Formula & System & Theory & Remark & Result \\
\hline
gaseous SnCl(NMe2) & name: chloro(dimethylamido)tin & B2GP-PLYP-D3(BJ)//ωB97X-D3(BJ) & not checked against measurements & vertical ionization energy 8.48 eV; vertical electron affinity 0.45 eV; adiabatic electron affinity 0.79 eV; anion vertical detachment energy 1.43 eV \\
gaseous InHMeCl & name: chlorohydrido(methyl)indium & r²SCAN-D4//ωB97X-D3(BJ) & not checked against measurements & vertical ionization energy 9.74 eV; adiabatic ionization energy 9.08 eV; vertical electron affinity 0.29 eV; adiabatic electron affinity 1.03 eV; anion vertical detachment energy 1.88 eV \\
gaseous SbEt3 & name: triethylantimony & B2GP-PLYP-D3(BJ)//ωB97X-D3(BJ) & not checked against measurements & vertical ionization energy 7.98 eV; adiabatic ionization energy 7.51 eV \\
gaseous TiCl4(NMe3) & name: tetrachloro(trimethylamine)titanium & PBE0-D3(BJ)//ωB97X-D3(BJ) & not checked against measurements & vertical ionization energy 10.05 eV; adiabatic ionization energy (the cation is in loosely held pieces) 7.95 eV; vertical electron affinity 2.08 eV; adiabatic electron affinity 2.59 eV; anion vertical detachment energy 2.95 eV \\
gaseous ClF & name: chlorine monofluoride & r²SCAN-D4//ωB97X-D3(BJ) & not checked against measurements & vertical ionization energy 12.49 eV; adiabatic ionization energy 12.39 eV; vertical electron affinity 0.60 eV; adiabatic electron affinity 2.67 eV; anion vertical detachment energy 4.37 eV \\
gaseous MoCl(PMe3) & name: chloro(trimethylphosphine)molybdenum & CCSD(T)//ωB97X-D3(BJ) & not checked against measurements & vertical ionization energy 7.31 eV; adiabatic ionization energy 6.57 eV; adiabatic electron affinity 0.48 eV; anion vertical detachment energy 0.52 eV \\
gaseous MnOF2 & name: difluorooxomanganese & PBE0-D3(BJ)//ωB97X-D3(BJ) & not checked against measurements & vertical ionization energy 11.63 eV; adiabatic ionization energy 11.42 eV; adiabatic electron affinity 2.92 eV; anion vertical detachment energy 3.73 eV \\
gaseous MgCp(NCO) & name: (cyclopentadienyl)(isocyanato)magnesium & B2GP-PLYP-D3(BJ)//ωB97X-D3(BJ) & not checked against measurements & vertical ionization energy 9.37 eV; adiabatic ionization energy 8.92 eV; adiabatic electron affinity 0.39 eV; anion vertical detachment energy 1.26 eV \\
gaseous Ru(PMe3) & name: (trimethylphosphine)ruthenium & B2GP-PLYP-D3(BJ)//ωB97X-D3(BJ) & not checked against measurements; spin-contaminated & vertical ionization energy 5.77 eV; adiabatic ionization energy 5.59 eV; vertical electron affinity 0.37 eV; adiabatic electron affinity 0.48 eV \\
gaseous Rh(acac)(C2H4) & name: (acetylacetonato)(ethylene)rhodium & ωB97M-V//ωB97X-D3(BJ) & not checked against measurements & vertical ionization energy 7.21 eV; adiabatic ionization energy 7.01 eV; vertical electron affinity 0.32 eV; adiabatic electron affinity 1.05 eV; anion vertical detachment energy 1.84 eV \\
gaseous V(SiH3)Cl3 & name: trichloro(silyl)vanadium & r²SCAN-D4//ωB97X-D3(BJ) & not checked against measurements & vertical ionization energy 8.49 eV; adiabatic ionization energy (the cation is rearranged) 7.73 eV; vertical electron affinity 2.66 eV; adiabatic electron affinity 3.30 eV; anion vertical detachment energy 3.63 eV \\
gaseous Zn(EtCp) & name: (ethylcyclopentadienyl)zinc & PBE0-D3(BJ)//ωB97X-D3(BJ) & not checked against measurements & vertical ionization energy 7.69 eV; adiabatic ionization energy 7.35 eV; vertical electron affinity 1.11 eV; adiabatic electron affinity (the anion is in loosely held pieces) 1.79 eV; anion vertical detachment energy (the anion is in loosely held pieces) 2.58 eV \\
gaseous PH2(OMe) & name: methoxyphosphine & PBE0-D3(BJ)//ωB97X-D3(BJ) & not checked against measurements & vertical ionization energy 9.89 eV; adiabatic ionization energy 8.75 eV \\
gaseous IrO2(OH) & name: hydroxodioxoiridium & CCSD(T)//ωB97X-D3(BJ) & not checked against measurements & vertical ionization energy 10.70 eV; adiabatic ionization energy 10.35 eV; vertical electron affinity 1.56 eV; adiabatic electron affinity 2.09 eV; anion vertical detachment energy 2.56 eV \\
gaseous GaF2I & name: difluoroiodogallium & PBE0-D3(BJ)//ωB97X-D3(BJ) & - & vertical ionization energy 10.72 eV \\
gaseous VOCl3 & name: trichlorooxovanadium & B2GP-PLYP-D3(BJ)//ωB97X-D3(BJ) & not checked against measurements; spin-contaminated & vertical ionization energy 11.81 eV \\
gaseous ZrF4(py) & name: tetrafluoro(pyridine)zirconium & B2GP-PLYP-D3(BJ)//ωB97X-D3(BJ) & not checked against measurements & vertical ionization energy 10.67 eV; adiabatic ionization energy (the cation is in loosely held pieces) 10.01 eV; vertical electron affinity 0.27 eV; adiabatic electron affinity 0.91 eV; anion vertical detachment energy 1.50 eV \\
gaseous IrCp & name: (cyclopentadienyl)iridium & B2GP-PLYP-D3(BJ)//ωB97X-D3(BJ) & not checked against measurements & vertical ionization energy 6.50 eV; adiabatic ionization energy 6.35 eV; vertical electron affinity 1.05 eV; adiabatic electron affinity 1.13 eV; anion vertical detachment energy 1.25 eV \\
gaseous CH2NMe2 & name: dimethylaminomethyl radical & ωB97M-V//ωB97X-D3(BJ) & not checked against measurements & vertical ionization energy 6.31 eV \\
gaseous RhHF2 & name: difluorohydridorhodium & r²SCAN-D4//ωB97X-D3(BJ) & not checked against measurements & vertical ionization energy 10.44 eV; adiabatic ionization energy 10.33 eV; vertical electron affinity 2.44 eV; adiabatic electron affinity 2.69 eV; anion vertical detachment energy 2.97 eV \\
gaseous RuCl3 & name: ruthenium trichloride & B2GP-PLYP-D3(BJ)//ωB97X-D3(BJ) & not checked against measurements & vertical ionization energy 9.52 eV; adiabatic ionization energy 9.30 eV; vertical electron affinity 2.94 eV; adiabatic electron affinity 3.66 eV; anion vertical detachment energy 4.19 eV \\
gaseous W(C2Me2)(CO)4 & name: (2-butyne)tetracarbonyltungsten & ωB97M-V//ωB97X-D3(BJ) & not checked against measurements & vertical ionization energy 7.44 eV; adiabatic ionization energy 7.18 eV; vertical electron affinity 0.45 eV; adiabatic electron affinity 0.84 eV; anion vertical detachment energy 1.84 eV \\
gaseous POCl2 & name: dichlorooxophosphorus & r²SCAN-D4//ωB97X-D3(BJ) & not checked against measurements & vertical ionization energy 10.09 eV; adiabatic ionization energy 8.98 eV; vertical electron affinity 2.39 eV; adiabatic electron affinity 3.46 eV; anion vertical detachment energy 4.10 eV \\
gaseous TiHF3 & name: trifluorohydridotitanium & r²SCAN-D4//ωB97X-D3(BJ) & not checked against measurements & vertical ionization energy 12.09 eV; adiabatic ionization energy (the cation is rearranged) 9.78 eV; vertical electron affinity 0.58 eV; adiabatic electron affinity 1.22 eV; anion vertical detachment energy 1.83 eV \\